Computed values

[LAK] LiAlNb₂O₆ [Pmm2], external pressure of 6 GPa: density of states within about 0.2 eV of the Fermi level = 0.280 states/eV per atom